Simulation summary

1. a-InGaZnO4 obtained at a quenching rate of 3 K ps⁻¹, In atom (with a share of the trapped electrons; neighbours O at 2.14, 2.22 and 2.39 Å; nearest metal Ga at 3.22 Å; 4.11 Å from the defect) at interstitial H (charge -1; as a hydroxyl; nearest metals Ga at 2.3 Å, Ga at 2.5 Å, In at 2.7 Å, In at 2.9 Å and Ga at 2.9 Å): LAK on r2SCAN geometries (remark: such values missed their lab check, which had only other elements; a learned potential made the glass; it may ionize in a larger cell; metals trap two of the electrons, and in HSE06 such forms are almost never as stable as charge +1; includes a lasting rearrangement of the glass; the sign means little, as η is near 1) QCC C_Q for In-115 256 MHz, quadrupole asymmetry parameter η 0.98
2. amorphous In-Zn oxide (In:Zn = 2:1), In atom (bonded to 6 O; 3.62 Å from the defect) at an O vacancy holding one H (charge +1; as H on metal; the missing O was bonded to 4 In; nearest metals In at 2.1 Å, In at 2.2 Å, In at 2.6 Å, In at 3.0 Å and In at 3.5 Å): r²SCAN (remark: such values missed their lab check, which had only other elements; a learned potential made the glass; the sign means little, as η is near 1) QCC C_Q for In-115 -55 MHz, quadrupole asymmetry parameter η 0.93
3. amorphous oxide with a metal composition of In:Ga:Zn = 3:1:1, In atom (bonded to 5 O; 3.94 Å from the defect) at an O vacancy holding one H (charge +1; as H on metal; the missing O was bonded to 2 In and 1 Ga; nearest metals Ga at 1.6 Å, In at 2.2 Å, In at 2.6 Å, In at 3.2 Å and In at 3.6 Å): LAK on r2SCAN geometries (remark: such values missed their lab check, which had only other elements; a learned potential made the glass) QCC C_Q for In-115 228 MHz
4. amorphous In-Ga oxide (In:Ga = 2:1), In atom (bonded to 6 O; 2.62 Å from the defect) at interstitial H (charge +1; as a hydroxyl; nearest metals In at 2.6 Å, In at 2.6 Å, In at 2.9 Å, In at 3.2 Å and Ga at 3.4 Å): LAK on r2SCAN geometries (remark: such values missed their lab check, which had only other elements; a learned potential made the glass) QCC C_Q for In-115 -129 MHz
5. amorphous oxide with a metal composition of In:Ga:Zn = 4:2:3, In atom (bonded to 5 O at 2.04 to 2.18 Å), sample 1, generated by quenching, no defect introduced: HSE06 on r2SCAN geometries (remark: such values missed their lab check, which had only other elements; a learned potential made the glass) QCC C_Q for In-115 309 MHz
6. amorphous oxide with a metal composition of In:Ga:Zn = 2:1:2, In atom (with a share of the trapped electrons; neighbours O at 2.13, 2.17, 2.24 and 2.41 Å; nearest metal Zn at 2.53 Å; 2.88 Å from the defect) at interstitial H (charge -1; as a hydroxyl; nearest metals Zn at 2.6 Å, In at 2.7 Å, In at 2.7 Å, Zn at 2.9 Å and In at 2.9 Å): LAK on r2SCAN geometries (remark: such values missed their lab check, which had only other elements; a learned potential made the glass; it may ionize in a larger cell; metals trap two of the electrons, and in HSE06 such forms are almost never as stable as charge +1) QCC C_Q for In-115 -311 MHz, quadrupole asymmetry parameter η 0.12
7. amorphous oxide with a metal composition of In:Ga:Zn = 4:1:1, In atom (bonded to 4 O; 3.10 Å from the defect) at an O vacancy (charge +2; the missing O was bonded to 3 In and 1 Ga; nearest metals In at 2.2 Å, Ga at 2.2 Å, In at 2.4 Å, In at 2.7 Å and Zn at 3.0 Å): HSE06 on r2SCAN geometries (remark: such values missed their lab check, which had only other elements; a learned potential made the glass; includes a lasting rearrangement of the glass) QCC C_Q for In-115 -70 MHz
8. amorphous In2O3, In atom (bonded to 4 O; 2.81 Å from the defect) at interstitial H (charge +1; as a hydroxyl; nearest metals In at 2.6 Å, In at 2.6 Å, In at 2.8 Å, In at 2.8 Å and In at 3.5 Å): r²SCAN (remark: such values missed their lab check, which had only other elements; a learned potential made the glass) QCC C_Q for In-115 187 MHz, quadrupole asymmetry parameter η 0.67
9. amorphous oxide with a metal composition of In:Ga:Zn = 2:3:1, In atom (bonded to 6 O; 3.18 Å from the defect) at an O vacancy holding one H (charge -1; as H on metal; the missing O was bonded to 1 In and 2 Ga; nearest metals Ga at 1.8 Å, Ga at 1.8 Å, In at 2.1 Å, Ga at 3.6 Å and Ga at 3.6 Å): r²SCAN (remark: such values missed their lab check, which had only other elements; a learned potential made the glass; it may ionize in a larger cell; metals trap two of the electrons, and in HSE06 such forms are almost never as stable as charge +1; the sign means little, as η is near 1) QCC C_Q for In-115 208 MHz, quadrupole asymmetry parameter η 0.95
10. amorphous oxide with a metal composition of In:Ga:Zn = 2:1:1, In atom (with a share of the trapped electrons; neighbours O at 2.16, 2.18, 2.22 and 2.26 Å; nearest metal In at 2.80 Å; 3.87 Å from the defect) at interstitial H (charge -1; as a hydroxyl; nearest metals In at 2.6 Å, In at 2.7 Å, Zn at 2.8 Å, Ga at 2.8 Å and Zn at 3.2 Å): r²SCAN (remark: such values missed their lab check, which had only other elements; a learned potential made the glass; it may ionize in a larger cell; metals trap two of the electrons, and in HSE06 such forms are almost never as stable as charge +1) QCC C_Q for In-115 -284 MHz, quadrupole asymmetry parameter η 0.84
11. amorphous In-Ga oxide (In:Ga = 3:1), In atom (bonded to 6 O; to 5 O without the defect; 3.68 Å from the defect) at interstitial H (charge -1; as H on metal; nearest metals In at 1.8 Å, In at 1.9 Å, Ga at 2.8 Å, Ga at 3.2 Å and In at 3.5 Å): HSE06 on r2SCAN geometries (remark: such values missed their lab check, which had only other elements; a learned potential made the glass; usually not the lowest form at this charge) QCC C_Q for In-115 262 MHz
12. amorphous oxide with a metal composition of In:Ga:Zn = 3:1:2, In atom (bonded to 5 O; 3.99 Å from the defect) at an O vacancy (charge +2; the missing O was bonded to 2 In and 2 Zn; nearest metals Zn at 1.9 Å, In at 2.2 Å, In at 2.3 Å, Zn at 2.5 Å and In at 3.6 Å): LAK on r2SCAN geometries (remark: such values missed their lab check, which had only other elements; a learned potential made the glass) QCC C_Q for In-115 -166 MHz
13. amorphous oxide with a metal composition of In:Ga:Zn = 3:2:1, In atom (bonded to 5 O at 2.04 to 2.24 Å), sample 2, generated by quenching, no defect introduced: r2SCAN with semicore states (remark: such values missed their lab check, which had only other elements; a learned potential made the glass) QCC C_Q for In-115 -280 MHz
14. amorphous oxide with a metal composition of In:Ga:Zn = 5:1:3, In atom (bonded to 6 O; to 5 O without the defect; 2.98 Å from the defect) at interstitial H (charge +1; as a hydroxyl; nearest metals In at 2.5 Å, In at 2.5 Å, In at 3.0 Å, In at 3.0 Å and In at 3.0 Å): r²SCAN (remark: such values missed their lab check, which had only other elements; a learned potential made the glass; the sign means little, as η is near 1) QCC C_Q for In-115 149 MHz, quadrupole asymmetry parameter η 0.93
15. amorphous oxide of In and Zn in the atomic ratio 5:1, In atom (bonded to 5 O; 2.80 Å from the defect) at an O vacancy (charge 0; the missing O was bonded to 4 In; nearest metals In at 1.8 Å, In at 2.0 Å, In at 2.8 Å, In at 2.8 Å and In at 3.7 Å): r²SCAN (remark: such values missed their lab check, which had only other elements; a learned potential made the glass; the structure isn't a minimum in HSE06; it may ionize in a larger cell; includes a lasting rearrangement of the glass) QCC C_Q for In-115 -157 MHz, quadrupole asymmetry parameter η 0.69
16. amorphous oxide with a metal composition of In:Ga:Zn = 1:1:2, In atom (bonded to 5 O; 2.76 Å from the defect) at interstitial H (charge +1; as a hydroxyl; nearest metals Zn at 2.5 Å, Zn at 2.6 Å, In at 2.8 Å, Zn at 2.8 Å and Zn at 2.9 Å): LAK on r2SCAN geometries (remark: such values missed their lab check, which had only other elements; a learned potential made the glass) QCC C_Q for In-115 -269 MHz
17. amorphous oxide of In and Zn in the atomic ratio 1:5, In atom (bonded to 5 O; to 6 O without the defect; 2.58 Å from the defect) at an O vacancy (charge +2; the missing O was bonded to 3 In and 2 Zn; nearest metals In at 2.5 Å, In at 2.5 Å, Zn at 2.5 Å, In at 2.6 Å and Zn at 2.7 Å): r²SCAN (remark: such values missed their lab check, which had only other elements; a learned potential made the glass) QCC C_Q for In-115 150 MHz, quadrupole asymmetry parameter η 0.55
18. amorphous In-Ga-Zn oxide (In:Ga:Zn = 5:1:6), In atom (neighbours O at 2.13, 2.18, 2.24, 2.27 and 2.27 Å; H at 1.84 Å; nearest metal Zn at 2.85 Å; 1.84 Å from the defect) at interstitial H (charge -1; as H on metal; nearest metals In at 1.8 Å, Zn at 2.2 Å, Zn at 2.5 Å, Zn at 3.2 Å and In at 3.3 Å): HSE06 on r2SCAN geometries (remark: such values missed their lab check, which had only other elements; a learned potential made the glass; usually not the lowest form at this charge) QCC C_Q for In-115 -261 MHz, quadrupole asymmetry parameter η 0.49
19. amorphous oxide with a metal composition of In:Ga:Zn = 2:2:1, In atom (bonded to 6 O; 3.75 Å from the defect) at interstitial H (charge -1; as H on metal; nearest metals In at 1.7 Å, Ga at 2.5 Å, Ga at 2.6 Å, Zn at 3.2 Å and Ga at 3.3 Å): HSE06 on r2SCAN geometries (remark: such values missed their lab check, which had only other elements; a learned potential made the glass; usually not the lowest form at this charge; includes a lasting rearrangement of the glass) QCC C_Q for In-115 198 MHz
20. amorphous In-Zn oxide (In:Zn = 1:1), In atom (bonded to 5 O; 2.59 Å from the defect) at interstitial H (charge -1; as a hydroxyl; nearest metals Zn at 2.4 Å, Zn at 2.5 Å, In at 2.5 Å, In at 2.6 Å and In at 2.7 Å): HSE06 on r2SCAN geometries (remark: such values missed their lab check, which had only other elements; a learned potential made the glass; it may ionize in a larger cell; metals trap two of the electrons, and in HSE06 such forms are almost never as stable as charge +1; includes a lasting rearrangement of the glass) QCC C_Q for In-115 -140 MHz
21. amorphous oxide of In and Ga in the atomic ratio 1:5, In atom (bonded to 5 O; 3.82 Å from the defect) at an O vacancy (charge +2; the missing O was bonded to 3 Ga; nearest metals Ga at 1.7 Å, Ga at 2.1 Å, Ga at 2.2 Å, Ga at 2.4 Å and Ga at 3.2 Å): HSE06 on r2SCAN geometries (remark: such values missed their lab check, which had only other elements; a learned potential made the glass) QCC C_Q for In-115 -302 MHz
22. amorphous oxide of In and Ga in the atomic ratio 1:1, In atom (bonded to 5 O and 1 H; to 6 O without the defect; 2.09 Å from the defect) at an O vacancy holding one H (charge -1; as H on metal; the missing O was bonded to 1 In and 2 Ga; nearest metals In at 1.5 Å, Ga at 1.7 Å, Ga at 2.7 Å, Ga at 3.5 Å and In at 3.7 Å): LAK on r2SCAN geometries (remark: such values missed their lab check, which had only other elements; a learned potential made the glass; metals trap two of the electrons, and in HSE06 such forms are almost never as stable as charge +1) QCC C_Q for In-115 213 MHz